Simulation summary

- CHf₃N₃V (space group I4mm, #107): PET-OMat-S (machine-learned potential) (remark: not the ground state) bulk modulus B_0 240 GPa
- Sn2Si7Ge (space group Cm): PET-OMAD-S (machine-learned potential) bulk modulus B_0 72 GPa
- SrAu2 (space group Fd-3m): PET-MAD-S 1.6 (machine-learned potential) bulk modulus B_0 68 GPa
- Al₂AsBi₃In₂ (space group P-4m2, #115): PBEsol bulk modulus B_0 44 GPa
- Hf2V3Pt (space group R-3m): PET-OMAD-S (machine-learned potential) bulk modulus B_0 168 GPa
- Rh5Ni (space group P4/mmm): PBEsol bulk modulus B_0 284 GPa
- NiPt₂Te₆ (space group R-3, #148): PET-OMAD-S (machine-learned potential) bulk modulus B_0 68 GPa
- HfO₈Pb₂Si (space group I-4m2, #119): PET-OMat-S (machine-learned potential) bulk modulus B_0 135 GPa
- Hf₂O₅Sc₂Se₂ (space group I4/mmm, #139): MACE-MPA-0 (machine-learned potential) bulk modulus B_0 132 GPa
- CP₂V₂ (space group C2/m, #12): HSE06+D3(BJ) bulk modulus B_0 241 GPa
- Rh2PtIn (space group P4/mmm): PBEsol bulk modulus B_0 225 GPa
- ClGdTe (space group P4/nmm, #129): PBEsol bulk modulus B_0 66 GPa